Calculated properties

Q: What does MACE-MPA-0+D3(BJ) (machine-learned potential) give for Cu$_{3}$Mg$_{2}$SbO$_{6}$ [R$\bar{3}$c] (biaxial ε$_{∥}$ = -0.8%, (10$\bar{1}$0) plane)?
A: The total energy per atom referenced to zero strain is 1.375 meV atom⁻¹ and the half-trace of the in-plane stress tensor (compression negative) is -2.327 GPa.

Q: What does MACE-MPA-0 (machine-learned potential) give for Sn$_{2}$Si$_{5}$C [I$\bar{4}$] (biaxial ε$_{∥}$ = +1.2%, (001) plane)?
A: The total energy per atom referenced to zero strain is 1.067 meV atom⁻¹ and the half-trace of the in-plane stress tensor (compression negative) is 0.693 GPa.

Q: What does PET-MAD-S 1.6 (machine-learned potential) give for Sn$_{2}$Li$_{2}$La$_{3}$ [Immm] (biaxial ε$_{∥}$ = +2.4%, (001) plane)?
A: The total energy per atom referenced to zero strain is 9.096 meV atom⁻¹ and the half-trace of the in-plane stress tensor (compression negative) is 2.015 GPa.

Task: estimate the SevenNet-l3i5 (machine-learned potential) result for Co$_{5}$Zr [F$\bar{4}$3m] ([111] axis strained uniaxially by -1.2%).
Answer: total energy per atom referenced to zero strain 1.021 meV atom⁻¹ and stress along the uniaxial loading direction (positive for tension) -2.163 GPa

Q: What does CHGNet 0.3.0 (machine-learned potential) give for RhBaSi [P2$_{1}$3] (-3% equibiaxial strain in (110), other strain components zero)?
A: The total energy per atom referenced to zero strain is 19.80 meV atom⁻¹ and the half-trace of the in-plane stress tensor (compression negative) is -4.460 GPa.

Q: What does CHGNet 0.3.0 (machine-learned potential) give for CdGd3O [R-3m] (-1% uniaxial strain along [0001])?
A: The total energy per atom referenced to zero strain is 0.464 meV atom⁻¹ and the stress along the uniaxial loading direction (positive for tension) is -0.592 GPa.

Q: What does PET-MAD-S 1.6 (machine-learned potential) give for Ga$_{2}$B$_{3}$N$_{5}$ [Cm] (biaxial ε$_{∥}$ = +0.75%, (010) plane)?
A: The total energy per atom referenced to zero strain is 1.875 meV atom⁻¹ and the half-trace of the in-plane stress tensor (compression negative) is 5.183 GPa.

Task: estimate the DFT-PBEsol result for ordered Ge$_{0.5}$Si$_{0.5}$O$_{2}$ [I4$_{1}$md] (biaxial ε$_{∥}$ = +1.5%, (001) plane).
Answer: total energy per atom referenced to zero strain 4.861 meV atom⁻¹ and half-trace of the in-plane stress tensor (compression negative) 5.745 GPa

Task: estimate the Stillinger-Weber (force field) result for ordered Cd$_{0.2}$Hg$_{0.8}$Se$_{0.2}$Te$_{0.8}$ [Imm2] (biaxial ε$_{∥}$ = -3%, (001) plane).
Answer: total energy per atom referenced to zero strain 10.08 meV atom⁻¹ and half-trace of the in-plane stress tensor (compression negative) -1.645 GPa

Task: estimate the DFT-PBEsol result for AuYO$_{2}$ [P6$_{3}$/mmc] (+1% equibiaxial strain in (0001), other strain components zero).
Answer: total energy per atom referenced to zero strain 2.177 meV atom⁻¹ and half-trace of the in-plane stress tensor (compression negative) 2.375 GPa

Task: estimate the MACE-MPA-0 (machine-learned potential) result for Ge7Si [P-4m2] (-2.4% biaxial strain in the (001) plane, other dimensions held).
Answer: total energy per atom referenced to zero strain 14.90 meV atom⁻¹ and half-trace of the in-plane stress tensor (compression negative) -4.589 GPa

Q: What does Tersoff (force field) give for ZnO [R3m] (-3% biaxial strain in the (10-10) plane, other dimensions held)?
A: The total energy per atom referenced to zero strain is 22.39 meV atom⁻¹ and the half-trace of the in-plane stress tensor (compression negative) is -10.67 GPa.

Q: What does DFT (r2SCAN) give for CuAgO$_{2}$ [P2$_{1}$/c] (sheared by +5.4% between the [100] and [010] axes)?
A: The total energy per atom referenced to zero strain is 4.678 meV atom⁻¹ and the shearing stress is 2.345 GPa.

Task: estimate the EAM (force field) result for Ag$_{8}$Au [I4/mmm] (biaxial ε$_{∥}$ = +1.5%, (001) plane).
Answer: total energy per atom referenced to zero strain 1.704 meV atom⁻¹ and half-trace of the in-plane stress tensor (compression negative) 1.004 GPa

Task: estimate the EAM (force field) result for Al [Fm-3m] (+1.12% shear strain between [001] and [110]).
Answer: total energy per atom referenced to zero strain 0.206 meV atom⁻¹ and shearing stress 0.354 GPa

Task: estimate the DFT (r2SCAN) result for alpha-cristobalite GeO$_{2}$ [P4$_{1}$2$_{1}$2] ([100] axis strained uniaxially by -2%).
Answer: total energy per atom referenced to zero strain 1.081 meV atom⁻¹ and stress along the uniaxial loading direction (positive for tension) -0.870 GPa